{"formula": "Hf4CN3", "sg": "C2/m", "case": "C2/m ordering, 42% unlike pairs", "xc": "PET-OMAD-S (machine-learned potential)", "energy relative to the C2/m ordering with 46% unlike pairs [meV per atom]": 4.817}
{"formula": "Sc3InN4", "sg": "C2/m", "case": "C2/m order with 42% unlike pairs", "xc": "LAK", "remark": "doubtful: it includes the strain energy of another functional's geometry", "energy relative to the C2/m ordering with 46% unlike pairs [meV per atom]": -7.348}
{"formula": "WTa3C4", "sg": "P-1", "case": "C2/m ordering, 42% unlike pairs", "xc": "r²SCAN+rVV10", "remark": "doubtful: it includes the strain energy of another functional's geometry", "energy relative to the C2/m ordering with 46% unlike pairs [meV per atom]": 6.018}